DFT results

1. Ba₃Hf₂O₇ [#139]: r²SCAN ρ_calc 7.70 g/cm^3, ΔE vs. competing phases -1 meV per atom, atomisation energy per atom 6.75 eV/atom
2. Zn15Hf16WO48 [P1]: r²SCAN ρ_calc 8.45 g/cm^3, ΔE vs. competing phases 112 meV per atom, atomisation energy per atom 6.18 eV/atom
3. Sr₂Pd₆As [#225]: r²SCAN ρ_calc 8.53 g/cm^3, ΔE vs. competing phases 7 meV per atom, atomisation energy per atom 4.11 eV/atom, DOS at the Fermi level 0.68 per eV per atom
4. RaBe(AsO₄)F [#9]: r2SCAN+rVV10 ρ_calc 5.96 g/cm^3, ΔE vs. competing phases -50 meV per atom, atomisation energy per atom 5.27 eV/atom
5. Ca₂₄Mg₇SnO₃₂ [#69]: r2SCAN0 ρ_calc 3.57 g/cm^3, ΔE vs. competing phases 119 meV per atom
6. Cu₃VO₆ [#36]: r²SCAN ρ_calc 4.50 g/cm^3, ΔE vs. competing phases 64 meV per atom, atomisation energy per atom 4.63 eV/atom
7. Cd₂BeTe₃ [#36]: r2SCAN+rVV10 ρ_calc 5.71 g/cm^3, ΔE vs. competing phases 13 meV per atom, atomisation energy per atom 2.83 eV/atom
8. Cu₈Ag [#139]: r²SCAN ρ_calc 9.39 g/cm^3, ΔE vs. competing phases 52 meV per atom, atomisation energy per atom 3.73 eV/atom
9. ErCu₃Se₃ [#148], no spin: r²SCAN ρ_calc 7.26 g/cm^3 [observed: ErCu3Se3 (trigonal, Cu2Gd2/3Se2 type, P-3m1): density 7.16 g/cm³ (X-ray)]
10. Cu2ZnGeTeS3 [Cm]: r²SCAN ρ_calc 4.96 g/cm^3, ΔE vs. competing phases 52 meV per atom, atomisation energy per atom 3.47 eV/atom
11. Ga₈Si₇CO₂₈ [#1]: r²SCAN ρ_calc 4.29 g/cm^3, ΔE vs. competing phases 69 meV per atom, atomisation energy per atom 5.65 eV/atom
12. TiP [Fm-3m], no spin: r²SCAN ρ_calc 4.23 g/cm^3, atomisation energy per atom 5.25 eV/atom, DOS at the Fermi level 0.635 per eV per atom [observed: TiP (phase not stated): density 4.08 g/cm³ (hexagonal)]
13. Ba₃ZnO₄ [#62]: r²SCAN ρ_calc 5.69 g/cm^3, ΔE vs. competing phases 100 meV per atom, atomisation energy per atom 4.80 eV/atom
14. Sc₃RhO [#63]: GGA-PBEsol ρ_calc 5.40 g/cm^3, ΔE vs. competing phases 15 meV per atom, DOS at the Fermi level 0.89 per eV per atom
15. Cu2HgSiSe2S2 [C2]: r²SCAN ρ_calc 5.78 g/cm^3, ΔE vs. competing phases 21 meV per atom, atomisation energy per atom 3.40 eV/atom
16. GaCrTeO₆ [#102]: r²SCAN ρ_calc 6.13 g/cm^3, ΔE vs. competing phases 1 meV per atom, atomisation energy per atom 4.63 eV/atom
17. CsAg [Pm-3m]: r²SCAN ρ_calc 4.58 g/cm^3, ΔE vs. competing phases 106 meV per atom, atomisation energy per atom 1.67 eV/atom, DOS at the Fermi level 0.03 per eV per atom
18. Zr₂MnFe₃ [#166]: r²SCAN ρ_calc 7.41 g/cm^3, ΔE vs. competing phases 5 meV per atom, atomisation energy per atom 4.95 eV/atom, DOS at the Fermi level 0.34 per eV per atom
19. lithium hexafluoroarsenate [#148]: r2SCAN+rVV10 ρ_calc 3.70 g/cm^3, ΔE vs. competing phases -141 meV per atom, atomisation energy per atom 3.88 eV/atom
20. Th₂AuGa₃ [#187]: r²SCAN ρ_calc 10.55 g/cm^3, ΔE vs. competing phases 59 meV per atom, atomisation energy per atom 4.67 eV/atom, DOS at the Fermi level 0.91 per eV per atom
21. Sr2Mg2Zn15 [R-3m]: r²SCAN ρ_calc 6.14 g/cm^3, ΔE vs. competing phases 36 meV per atom, atomisation energy per atom 1.72 eV/atom, DOS at the Fermi level 0.37 per eV per atom
22. SrV₁₀O₁₅ [#64]: r²SCAN ρ_calc 5.13 g/cm^3, ΔE vs. competing phases -12 meV per atom, atomisation energy per atom 6.18 eV/atom
23. AlTi₃N₄ [#221]: r²SCAN ρ_calc 5.07 g/cm^3, ΔE vs. competing phases 169 meV per atom, atomisation energy per atom 6.30 eV/atom, DOS at the Fermi level 0.37 per eV per atom
24. ordered Ba₀.₁₂₅Ca₀.₈₇₅F₂ [#225]: r²SCAN ρ_calc 3.52 g/cm^3, ΔE vs. competing phases 31 meV per atom, atomisation energy per atom 5.48 eV/atom